Compound & Space group & System & Theory & Remark & Result \\
\hline
SrCu5Ge2 & Immm & - & r2SCAN meta-GGA & - & L* (CIELAB colour) 81; CIELAB red-green coordinate a* 2; CIELAB b* 19; C* 20 \\
KCaSbI6 & P312 & - & r2SCAN+rVV10 shifted to the HSE06 gap & - & zero-frequency electronic refractive index 2.19; high-frequency dielectric constant 4.81; index of refraction at 589 nm 2.38; Δn(λ → ∞) 0.023; optical anisotropy Δn (589 nm) 0.041; Abbe number 7.1 \\
GaCuSeS & I2$_{1}$2$_{1}$2$_{1}$ & - & r2SCAN meta-GGA & - & conduction-band density-of-states effective mass 0.13 m₀; N$_{c}$ at 300 K 1.2e+18 cm⁻³; energy of the next conduction band above the lowest one 1.31 eV; m$_{h}$ 0.79 m₀; hole DOS mass m$_{dh}$ 0.90 m₀; effective density of states in the valence band at 300 K 2.1e+19 cm⁻³ \\
CoAlSi & F-43m & - & r2SCAN meta-GGA & - & 400–700 nm absorption cross section per volume of a sphere in water in the small-particle limit 27 μm²/μm³; 700–1350 nm absorption cross section per volume of a sphere in water in the small-particle limit 5.3 μm²/μm³ \\
NaLiMnCl6 & P312 & - & r2SCAN+U & - & energy above the convex hull 27 meV per atom; density ρ 2.42 g/cc \\
RuNbSi & Ima2 & ruthenium-99 Mössbauer spectra & r2SCAN meta-GGA & - & mean isomer shift δ with respect to metallic ruthenium -0.21 mm/s \\
Mg$_{2}$CaGe$_{2}$ & I4/mmm & - & r2SCAN meta-GGA & - & formation enthalpy -0.5 eV atom⁻¹ \\
YCrP$_{2}$O$_{8}$ & P-3m1 & - & r2SCAN+U & - & rate of change of the band gap with pressure 24.8 meV/GPa; calculated V(dE_g/dV) -3.44 eV; calculated rate of change of the minimum vertical gap with the natural logarithm of volume -3.50 eV; volume dependence of the magnetic moment, ∂ln m/∂ln V 0.14; bulk modulus B 139 GPa \\
La$_{10}$Sb$_{3}$Se$_{7}$ & C2/m & - & r2SCAN+rVV10 & - & lanthanum 5d density of states at the Fermi energy per eV per lanthanum atom 0.72; lanthanum 4f density of states at the Fermi energy per eV per lanthanum atom 0.16; antimony 5s density of states at the Fermi energy per eV per antimony atom 0.003; antimony 5p density of states at the Fermi energy per eV per antimony atom 0.11; selenium 4p density of states at the Fermi energy per eV per selenium atom 0.054 \\
Cu$_{8}$NiCa$_{3}$ & R-3m & - & r2SCAN meta-GGA & - & worst-axis resistivity scaling figure of merit ρ$_{0}$ × λ 14.8 ×10⁻¹⁶ Ω m² \\
In$_{2}$SrGe & P4/mmm & - & r2SCAN meta-GGA & - & formation enthalpy -0.3 eV atom⁻¹ \\
V5Au & Cmmm & - & r2SCAN meta-GGA & - & largest spin magnetic moment in an atom-centered sphere 1.31 Bohr magnetons \\
C18H20CoN4O6 & P-1 & - & r2SCAN+rVV10 shifted to the HSE06 gap & - & E$_{onset}$ (direct absorption, α = 1/μm) 5.22 eV; calculated blueshift of the absorption onset from the bandgap 1.01 eV; E$_{onset}$ (direct absorption, α = 10/μm) 6.39 eV; direct absorption coefficient at 589 nm 0.00 per μm; maximum theoretical PV efficiency for a 0.5-micrometer-thick absorber (direct absorption only) 0.0 % \\
BiAt & C2/m & - & r2SCAN+rVV10 & - & energy above the convex hull 13 meV per atom; density ρ 8.25 g/cc; formation energy per atom including spin-orbit coupling -0.151 eV atom⁻¹; electronic density of states N(E$_{F}$) with SO coupling 0.016 per eV per atom \\
IrCd$_{2}$Na$_{3}$O$_{6}$ & C2/m & - & r2SCAN meta-GGA & - & electronic density of states N(E$_{F}$) with SO coupling 0.14 per eV per atom \\
In$_{2}$AsSe & P4/mmm & - & r2SCAN meta-GGA & - & centroid of the occupied As 4p PDOS (E$_{F}$ = 0) -2.88 eV; occupation n_4p per Se atom 4.5; centroid of the occupied Se 4p PDOS (E$_{F}$ = 0) -3.83 eV \\
Pd$_{6}$Mg$_{5}$Si & Cmmm & - & r2SCAN meta-GGA & - & elastic stiffness C44 63.3 GPa; elastic stiffness C55 55.8 GPa; elastic stiffness C66 12.2 GPa \\
Au$_{2}$YSr$_{2}$ & P4/mbm & - & r2SCAN meta-GGA & - & mean atomic volume 30 Å^3/atom \\
Pd$_{3}$Se$_{4}$ & Fd-3m & - & r2SCAN meta-GGA & - & free-carrier plasma frequency 2.86 eV; root-mean-square Fermi velocity 3.77 ×10⁵ m/s; interconnect figure of merit ρλ 23.7 ×10⁻¹⁶ Ω m² \\
Pt$_{8}$B$_{2}$P & C2/m & - & r2SCAN meta-GGA & - & average imaginary part of the interband relative permittivity (800–2500 nm) 47 \\
LiAlSe2 & Pna21 & - & r2SCAN meta-GGA & - & elastic stiffness C44 20.5 GPa; elastic stiffness C55 15.7 GPa; elastic stiffness C66 22.6 GPa \\
Sb$_{4}$Te$_{3}$ & R-3m & - & r2SCAN+rVV10 & - & shear modulus 22.0 GPa; elastic modulus (E) 54.4 GPa; Poisson's ratio 0.23; density ρ 6.41 g/cc; bulk modulus B 30.9 GPa; universal anisotropy index A^U 2.3 \\
Y3Co2Pd & P4/mmm & - & r2SCAN meta-GGA & metallic, and in good metals electrons carry most of the heat & B/G ratio 1.79; longitudinal wave speed c$_{L}$ 4.63 km s⁻¹; transverse sound velocity 2.62 km s⁻¹; average sound velocity 2.91 km s⁻¹; Debye temperature θ$_{D}$ 319 K; minimum lattice contribution to the thermal conductivity 0.74 W/m-K \\
PtIr$_{5}$Ti$_{2}$ & Pbam & - & r2SCAN meta-GGA & - & real part of the dielectric function at 633 nm 24; absorptive part ε$_{2}$ of the complex permittivity for 633 nm light 40 \\